{"compound": "the reaction Mo(CH2CHCH2)4(g) + 2 chd(g) → Mo(s) + 2 C6H6(g) + 4 CH3CHCH2(g)", "system": "chd: 1,3-cyclohexadiene", "method": "ωB97M(2) with measured sublimation enthalpies", "remark": "the same calculation in ωB97M-V missed its lab check", "reaction enthalpy ΔH at T = 298 K [eV]": -2.77}
{"compound": "reaction Ru(Me-amd)2(CO)2(g) + 3 HCHO(g) → Ru(s) + 2 C2H4(g) + 4 HCN(g) + 5 CO(g) + 6 H2(g)", "system": "Me-amd: N,N'-dimethylacetamidinate", "method": "CCSD(T) with measured sublimation enthalpies", "reaction enthalpy ΔH at T = 298 K [eV]": 6.87}
{"compound": "reaction AlH3(N(CH3)3)(g) + 1/2 [RhCl3]2(g) → Rh(s) + AlCl3(g) + N(CH3)3(g) + 3/2 H2(g)", "method": "ωB97M(2) with measured sublimation enthalpies", "remark": "the same calculation in ωB97M-V missed its lab check", "reaction enthalpy ΔH at T = 298 K [eV]": -5.22}
{"compound": "reaction IrH(PF3)4(g) + 6 H2(g) + 11/3 NH3(g) → Ir(s) + 11/6 N2(g) + 4 PH3(g) + 12 HF(g)", "method": "CCSD(T) with measured sublimation enthalpies", "reaction enthalpy ΔH at T = 298 K [eV]": 9.66}